Crystal; Symmetry; System; Theory; Remark; Result
cubic CoCuAl; F-43m, no. 216; -; r2SCAN; -; "density of electronic states g(E) within roughly 0.2 eV on either side of the Fermi level 0.834 states/eV per atom; average Fermi velocity 3.073 10⁵ m/s"
orthorhombic BaSr2Cu4; Immm, no. 71; cell parameters taken from BaSr2Ag4; HISS; -; density of electronic states g(E) within roughly 0.2 eV on either side of the Fermi level 0.408 states/eV per atom
monoclinic Nb2NiPt; P2/m, no. 10; (001) in-plane biaxial strain of +0.75%; PBEsol; -; "density of electronic states g(E) within roughly 0.2 eV on either side of the Fermi level 0.960 states/eV per atom; strain energy per atom 1.841 meV per atom; direction-averaged in-plane stress σip (positive for tension) 2.919 GPa"
ScCrW4; Cm; at 1.5 GPa; HSE12; -; density of electronic states g(E) within roughly 0.2 eV on either side of the Fermi level 0.493 states/eV per atom
tetragonal VRe8; I4/mmm, no. 139; -; vdW-DF2; -; density of electronic states g(E) within roughly 0.2 eV on either side of the Fermi level 1.097 states/eV per atom
trigonal ZrNb2Si2C5; P3m1, no. 156; -; HSE06; -; density of electronic states g(E) within roughly 0.2 eV on either side of the Fermi level 0.264 states/eV per atom
tetragonal MnPt5Zn4; P4/mmm, no. 123; -; HSE06; -; "density of electronic states g(E) within roughly 0.2 eV on either side of the Fermi level 0.175 states/eV per atom; near-EF spin polarization -0.98 %; largest local magnetic moment (spin contribution) 4.400 Bohr magnetons"
rhombohedral Al5Sb4As; R-3m, no. 166; -; rVV10; -; density of electronic states g(E) within roughly 0.2 eV on either side of the Fermi level 0.472 states/eV per atom
tetragonal CoPd3; P4/nmm, no. 129; cell parameters taken from CoNi3; PBEsol; -; "density of electronic states g(E) within roughly 0.2 eV on either side of the Fermi level 1.179 states/eV per atom; near-EF spin polarization 0.07 %; GH 188.8 GPa; Hill-averaged Young's modulus 519.4 GPa; elastic stiffness coefficient c11 1100 GPa; elastic stiffness coefficient c12 413.4 GPa"
cubic Ti6PdPt; Pm-3, no. 200; -; r2SCAN; -; density of electronic states g(E) within roughly 0.2 eV on either side of the Fermi level 1.219 states/eV per atom
tetragonal P; I4/mmm, no. 139; -; LDA (VWN); -; density of electronic states g(E) within roughly 0.2 eV on either side of the Fermi level 0.603 states/eV per atom
orthorhombic W2B3; Cmcm, no. 63; cell parameters taken from Cr2B3; SCAN+rVV10; -; density of electronic states g(E) within roughly 0.2 eV on either side of the Fermi level 0.295 states/eV per atom
tetragonal CaYPd5AsP; P4mm, no. 99; -; r2SCAN; -; density of electronic states g(E) within roughly 0.2 eV on either side of the Fermi level 0.216 states/eV per atom
orthorhombic WAu3; Pmmn, no. 59; +1.5% [010] uniaxial strain, lateral dimensions fixed; r2SCAN; -; "density of electronic states g(E) within roughly 0.2 eV on either side of the Fermi level 1.040 states/eV per atom; strain energy per atom 2.563 meV per atom; uniaxial stress σ (positive in tension) 3.173 GPa"
hexagonal NbS2; P-6m2, no. 187; pressurized to 3 GPa; TM; -; "density of electronic states g(E) within roughly 0.2 eV on either side of the Fermi level 0.888 states/eV per atom; average Fermi velocity 2.527 10⁵ m/s"
tetragonal ScRhNiSn; I-4m2, no. 119; cell parameters taken from ScRhPtSn; BEEF-vdW; doubtful: the average over energy may be far from the value at the Fermi level itself, and can even change the other way; density of electronic states g(E) within roughly 0.2 eV on either side of the Fermi level 0.815 states/eV per atom
CaPbSn4; Immm; -; r2SCAN; -; density of electronic states g(E) within roughly 0.2 eV on either side of the Fermi level 0.457 states/eV per atom
tetragonal Fe4Ir; I4/m, no. 87; (100) in-plane biaxial strain of -2.4%; r2SCAN; -; "density of electronic states g(E) within roughly 0.2 eV on either side of the Fermi level 0.553 states/eV per atom; near-EF spin polarization 8.16 %; largest local magnetic moment (spin contribution) 2.759 Bohr magnetons"
tetragonal ScRuSn5; P4/mmm, no. 123; -; rMS-RPBEl; -; density of electronic states g(E) within roughly 0.2 eV on either side of the Fermi level 0.489 states/eV per atom
monoclinic Y2CoReCSi2; Cm, no. 8; cell parameters taken from Y2CoMnCSi2; r2SCAN; -; density of electronic states g(E) within roughly 0.2 eV on either side of the Fermi level 0.404 states/eV per atom
trigonal TiRe2S4Se2; P3m1, no. 156; -; rev-vdW-DF2; -; density of electronic states g(E) within roughly 0.2 eV on either side of the Fermi level 0.641 states/eV per atom
UCo4Sn; F-43m; +1% uniaxial strain along [111]; r²SCAN+SOC; -; density of electronic states g(E) within roughly 0.2 eV on either side of the Fermi level 1.088 states/eV per atom
tetragonal YLi2Sn2; P4/nmm, no. 129; -; AM05; doubtful; density of electronic states g(E) within roughly 0.2 eV on either side of the Fermi level 0.369 states/eV per atom
Cs2LiVI6; P-3m1; +2% uniaxial strain along [0001]; vdW-DF2; -; "density of electronic states g(E) within roughly 0.2 eV on either side of the Fermi level 0.724 states/eV per atom; near-EF spin polarization 99.31 %; largest local magnetic moment (spin contribution) 2.188 Bohr magnetons; strain energy per atom 1.292 meV per atom; uniaxial stress σ (positive in tension) 0.470 GPa"
cubic Cs2RbRhO6; Fm-3m, no. 225; (001) in-plane biaxial strain of +1%; PBEsol; doubtful: the average over energy may be far from the value at the Fermi level itself, and can even change the other way; density of electronic states g(E) within roughly 0.2 eV on either side of the Fermi level 1.402 states/eV per atom
tetragonal WRh2Al; P4/mmm, no. 123; (100) in-plane biaxial strain of +2%; SCAN; -; "density of electronic states g(E) within roughly 0.2 eV on either side of the Fermi level 0.274 states/eV per atom; average Fermi velocity 6.741 10⁵ m/s; direction-averaged in-plane stress σip (positive for tension) 10.52 GPa"
rhombohedral V2TiZr2N5; R3m, no. 160; uniaxial strain ε = -1.5% along [0001]; r2SCAN; -; "density of electronic states g(E) within roughly 0.2 eV on either side of the Fermi level 0.505 states/eV per atom; strain energy per atom 2.295 meV per atom; uniaxial stress σ (positive in tension) -4.861 GPa"
YRu2GaC; Cmcm; -; HSE06; -; density of electronic states g(E) within roughly 0.2 eV on either side of the Fermi level 0.605 states/eV per atom
PdNi3B2; Fmm2; -; SCAN; -; density of electronic states g(E) within roughly 0.2 eV on either side of the Fermi level 0.545 states/eV per atom
orthorhombic Hf2PdN; Cmcm, no. 63; -; PBEsol; -; density of electronic states g(E) within roughly 0.2 eV on either side of the Fermi level 0.640 states/eV per atom
KSmSe2; R-3m; -; PBEsol+SOC; -; "density of electronic states g(E) within roughly 0.2 eV on either side of the Fermi level 2.064 states/eV per atom; largest local magnetic moment (spin contribution) 5.154 Bohr magnetons; maximum absolute local orbital moment 1.986 Bohr magnetons"
tetragonal AuSn4; I4_1/a, no. 88; -; LAK; -; density of electronic states g(E) within roughly 0.2 eV on either side of the Fermi level 0.461 states/eV per atom